Calculated properties

With HISS+SOC, we obtain for CsO3Br(11-20) surface (R3m) (6.4 Å thick film) an EA of 0.93 eV.
Calculations on Bi4La4Cs4SeS (Cmmm) with GGA-PBEsol (remark: doubtful: it relaxed to a cell whose proportions differ from the given one's by over 8%) yield a formation energy per atom of -1.03 eV per atom.